Calculations on hexagonal Nb4NiInC2(11-20) surface (P-6m2) (4.7 Å thin film) with HSE06 (remark: doubtful) yield a density of states within about 0.2 eV of the Fermi level of 0.346 states/eV per atom.
With PBEsol, we obtain for a (11-20) film of RbMgCrBr6 (about 10 Å thick, with iodine in place of the outermost bromine) a mean distance to the nearest neighbour of 2.588 Å, a height between the outermost atoms of 10.31 Å and a distance from a replaced site to the nearest atom of the rest of the film of 2.680 Å.
With MS1, we obtain for neutral Zn_In in orthorhombic Mg5Zn2In (Fmmm) (32-atom supercell, referenced to the pure elements) (remark: doubtful: it includes the strain energy of another functional's geometry) a formation energy of 0.15 eV.
With PBEsol, we obtain for La substituting for Nb in InNbO4 (P2/c) (1 in 4) a substitution energy of 4.14 eV.
With MS1, we obtain for hexagonal TaReSi(10-10) surface (P-62m) (5.9 Å thin film) (remark: doubtful: it includes the strain energy of another functional's geometry) a surface energy of 2.81 J/m2.
Calculations on the (010) surface of Mn2Co3Si (Cmmm) (6.0 Å film) with HSE06 (remark: doubtful: it includes the strain energy of another functional's geometry) yield a surface energy of 1.77 J/m2.
Calculations on In_Zn in monoclinic MgZn2S3 (Cm) (1 out of 10) with PBE0 yield a theoretical widest gap near the Fermi level of 2.275 eV, a theoretical gap between filled and empty levels of 1.127 eV, a net spin moment of the cell of 0.999 μB and a largest spin moment on one atom of 0.280 μB.
Calculations on Si_Sn (site 1 of 2) in tetragonal SnGe (P-4m2) (1 out of 16) with PBEsol yield a substitution energy of 0.16 eV.